Br6CeLiNa2 (space group P21/c) by r2SCAN+U -> Li–Br nearest-neighbor distance 2.70 Å, Ce–Br nearest-neighbor distance 2.90 Å, Na–Br nearest-neighbor distance 3.00 Å